We ran HSE06@PBE on barium gallium tantalum oxide (Ba₂GaTaO₆) [P4/mmm] (under biaxial strain of -1.2% in the (100) plane) and found that its theoretical direct gap Eg,dir is 3.444 eV.

When the Ir-Co compound IrCo₂ [P3m1] is calculated with DFT (PBE), the cell volume per atom is 12.4 Å³ per atom.

When molybdenum phosphide (MoP) [P6₃/mmc] ((0001) biaxial strain, ε∥ = +3%, ε⊥ = 0) is calculated with DFT (PBEsol), the DOS(EF) is 0.449 states/eV per atom, the avg. Fermi velocity vF is 5.701 10⁵ m/s, the strain energy per atom is 36.26 meV/atom and the average in-plane stress (tensile positive) is 12.70 GPa.

When Sn₄Ge₇Si [P3m1] (under biaxial strain of +1.6% in the (0001) plane) is calculated with DFT (PBE), the theoretical bandgap is 0.00 eV.

When CuP₂SbSe₆ [P-31c] (under biaxial strain of +0.8% in the (11-20) plane) is calculated with PBE+D3(BJ), the cell volume per atom is 23.6 Å³ per atom.

We ran DFT (PBE) on Si [C2/m] (under 10 GPa pressure) and found that its crystal density is 3.225 g cm⁻³, its mean nearest-neighbour (NN) spacing is 2.469 Å and its closest interatomic contact involving silicon is 2.469 Å. In experiments on Si (diamond type, Fd-3m) at ambient pressure, the density is 2.33 g/cm³.

When barium strontium titanium oxide (BaSrTi₂O₆) [Fm-3m] (ε = +1% along [110], all other strain components zero) is calculated with DFT (PBE), the strain energy per atom is 1.145 meV/atom and the tension-positive uniaxial stress is 3.034 GPa.

We ran DFT (PBEsol) on PdMnSbBi [P3m1] (under biaxial strain of -1.5% in the (0001) plane) and found that its magnetic moment per atom is 0.00 μB/atom.

We ran DFT (PBE) on platinum nickel germanide (PtNi₃Ge₄) [Pm] and found that its ΔEf is -0.34 eV/atom.

We ran PET-OMAD-S (machine-learned potential) on MgCr₆Al₂GaAs₃ [P-6m2] (under biaxial strain of +0.5% in the (0001) plane) and found that its strain energy per atom is 0.769 meV/atom and its average in-plane stress (tensile positive) is 1.782 GPa.

When AlB3P4 [Imm2] is calculated with GFN1-xTB (tight binding), the cell volume per atom is 19.2 Å³ per atom.

When wurtzite GaAs (under uniaxial strain of +3.6% in the [11-20] direction) is calculated with DFT (PBE), the strain energy per atom is 9.150 meV/atom and the tension-positive uniaxial stress is 3.311 GPa.

When Pt3Ni12Al [P4/mmm] is calculated with DFT (PBE), the lattice constant a is 3.629 Å and the lattice constant c is 14.46 Å.

When bismuth aluminum oxide (BiAlO₃) [Pmm2] (under 3 GPa pressure) is calculated with LAK (remark: doubtful), the density of states within about 0.2 eV of the Fermi energy is 0.097 states/eV per atom.

When ordered Nb₀.₅Ta₀.₅ [Cmmm] is calculated with PET-MAD-S 1.6 (machine-learned potential), the cell volume per atom is 18.2 Å³ per atom.

When SnGe₂N₄ [R3m] is calculated with DFT (PBE) (remark: doubtful), the hole effective mass (harmonic mean over directions) is 0.884 m₀.

We ran DFT (PBE) on MgZnSe2 [P63mc] and found that its εs is 9.1.

When ruthenium oxide (RuO₄) [P-43n] (under biaxial strain of +2.4% in the (111) plane) is calculated with r²SCAN+D3(BJ), the cell volume per atom is 15.0 Å³ per atom.

We ran DFT (PBE) on CdSiO₃ [C2/m] ((100) biaxial strain, ε∥ = -4.5%, ε⊥ = 0) and found that its average electron effective mass is 0.36 m₀.

When Pd is calculated with DFT (PBEsol) (remark: doubtful), the density of states within about 0.4 eV of the Fermi energy is 1.630 states/eV per atom.

We ran DFT (PBEsol) on PtNiCo2 [C2/m] and found that its theoretical bandgap is 0.00 eV.

When Zr2WTiSi4 [Pm] (-2.4% uniaxial strain along [100]) is calculated with SevenNet-l3i5 (machine-learned potential), the strain energy per atom is 6.710 meV/atom and the tension-positive uniaxial stress is -5.658 GPa.

We ran DFT (PBEsol) on half-Heusler ErNiSb (under biaxial strain of -0.75% in the (001) plane) (remark: doubtful) and found that its density of states within about 0.2 eV of the Fermi energy is 2.614 states/eV per atom and its strain energy per atom is 1.474 meV/atom.

We ran PET-MAD-S 1.6 (machine-learned potential) on GaAl3AsSb3 [Cm] and found that its frequency of the lowest Γ-point optical mode (negative values denote imaginary frequencies) is 50.14 cm^-1.